A top Cu atom (originally bonded to 3 Cl) carrying 1 NMe3 on CuCl(110) surface (1.60 nm² slab cell) was studied in r2SCAN+rVV10 (remark: the whole slab distorted, so it may not be the real surface), where its Bader charge of the Cu atom equals 0.63 e, its total Bader charge of the ligands equals 0.14 e, its outward displacement of the Cu atom equals 0.72 Å, its length of the Cu atom's shortest bond to the surface equals 2.25 Å and its number of the Cu atom's remaining bonds to the surface equals 3.